Computed values

[PBEsol (partly with r2SCAN force constants) + T-matrix and Boltzmann transport] wurtzite aluminum nitride (space group P6₃mc), Ni at the Al position (Ni(Al)), defect charge -1, spin moment 2 μ_B, concentration 1·10²⁰ cm⁻³, neglecting scattering by free electrons and holes (remark: the same calculation in r2SCAN missed its lab check on dopants that give free carriers; the defect's scattering is probably a little low; leaves out scattering by the defect's spin or reorientation; from a small supercell, whose images affect the defect strongly; sensitive to a small gap between the defect's levels): lattice thermal conductivity perpendicular to the c axis at 300 K = 120 W/m·K, lattice thermal conductivity along the c axis at 300 K = 125 W/m·K
[PBEsol (partly with r2SCAN force constants) + T-matrix and Boltzmann transport] beta-Si3N4 (space group P63/m), Se on N's site, 2c (on the threefold axis) N site, charge -1, no free-carrier scattering, 1e20 defects/cm³ (remark: the same calculation in r2SCAN missed its lab check on dopants that give free carriers; the defect's scattering is probably a little low; may not be converged in the phonon mesh; this method makes the pure crystal's conductivity far too high): lattice thermal conductivity perpendicular to the c axis at 300 K = 47.9 W/m·K, lattice thermal conductivity along the c axis at 300 K = 88.0 W/m·K
[r2SCAN + T-matrix and Boltzmann transport] diamond-cubic germanium (space group Fd3̄m), substitutional Sr atom (Sr(Ge)), q = -2, Sr relaxed into a vacancy–Sr_i-like complex, phonon–electron scattering omitted, n_def = 1 × 10^20 cm^-3 (remark: this method missed its lab check on dopants that give free carriers; rough, as an atom is too loosely held to be harmonic): κ_lat at 300 K with boundary scattering (L = 20 nm) = 5.36 W/m·K, κ_lat at 300 K with boundary scattering (L = 100 nm) = 8.65 W/m·K, κ_lat at 300 K with boundary scattering (L = 1000 nm) = 12.0 W/m·K
[PBEsol (partly with r2SCAN force constants) + T-matrix and Boltzmann transport] AlSb (aluminum antimonide) (space group F4̄3m), Na at the Al position (Na(Al)), charge state -2, free-carrier scattering neglected, defect concentration 1 × 10²⁰ cm⁻³ (remark: the same calculation in r2SCAN missed its lab check on dopants that give free carriers; the defect's scattering is probably a little low; rough, as an atom is too loosely held to be harmonic): phonon thermal conductivity at 300 K with defect-induced force-constant changes but no mass difference = 12.3 W/m·K
[PBEsol (partly with r2SCAN force constants) + T-matrix and Boltzmann transport] ZnInGaO₄ (indium gallium zinc oxide) (space group R3m), Se at the O position (Se(O)), ordered structure, O site coordinated by 1 Ga and 3 Zn, neutral charge state, defect concentration 1×10²⁰ cm⁻³ (remark: the same calculation in r2SCAN missed its lab check; the real, disordered material conducts heat much less well): lattice thermal conductivity along the c axis at 300 K = 14.1 W/m·K
[PBEsol (partly with r2SCAN force constants) + T-matrix and Boltzmann transport] bixbyite In2O3 (space group Ia-3), Se on O's site, charge +4, Se relaxed off the site, like an interstitial beside a vacancy, no free-carrier scattering (remark: the same calculation in r2SCAN missed its lab check on dopants that give free carriers; the defect's scattering is probably a little low): lattice thermal conductivity κ_L (300 K, 1e17 defects/cm³) = 12.8 W/m·K, 300 K lattice thermal conductivity at a defect density of 1E18 cm-3 = 12.6 W/m·K, lattice thermal conductivity at 300 K for a defect concentration of 1 × 10¹⁹ cm⁻³ = 11.2 W/m·K, 300 K lattice thermal conductivity at a defect density of 1E20 cm-3 = 7.07 W/m·K
[r2SCAN + T-matrix and Boltzmann transport] ZnTe (space group F-43m), As on Te's site, charge -1, no free-carrier scattering, 1e20 defects/cm³ (remark: this method missed its lab check on dopants that give free carriers; the defect's scattering is probably a little low): κ_lat at 300 K with boundary scattering (L = 20 nm) = 2.83 W/m·K, κ_lat at 300 K with boundary scattering (L = 100 nm) = 5.95 W/m·K, κ_lat at 300 K with boundary scattering (L = 1000 nm) = 11.6 W/m·K
[r2SCAN + T-matrix and Boltzmann transport] zinc-blende boron phosphide, Cr at the B position (Cr(B)), charge state -1, free-carrier scattering neglected (remark: this method missed its lab check on dopants that give free carriers): lattice thermal conductivity κ_L (300 K, 1e17 defects/cm³) = 469 W/m·K, 300 K lattice thermal conductivity at a defect density of 1E18 cm-3 = 442 W/m·K, lattice thermal conductivity at 300 K for a defect concentration of 1 × 10¹⁹ cm⁻³ = 334 W/m·K, 300 K lattice thermal conductivity at a defect density of 1E20 cm-3 = 169 W/m·K, k_L (300 K, defect conc. 1e21 cm⁻³) = 60.9 W/m·K
[HSE06 (partly with r2SCAN force constants) + T-matrix and Boltzmann transport] wurtzite gallium nitride, Re at the Ga position (Re(Ga)), q = +2, S = 2/2, without phonon–carrier scattering, orientational average (remark: the same calculation in r2SCAN missed its lab check on dopants that give free carriers; the defect's scattering is probably a little low; leaves out scattering by the defect's spin or reorientation; from a small supercell, whose images affect the defect strongly): lattice thermal conductivity κ_L (300 K, 1e17 defects/cm³) = 238 W/m·K, 300 K lattice thermal conductivity at a defect density of 1E18 cm-3 = 230 W/m·K, lattice thermal conductivity at 300 K for a defect concentration of 1 × 10¹⁹ cm⁻³ = 185 W/m·K, 300 K lattice thermal conductivity at a defect density of 1E20 cm-3 = 90.9 W/m·K, k_L (300 K, defect conc. 1e21 cm⁻³) = 31.6 W/m·K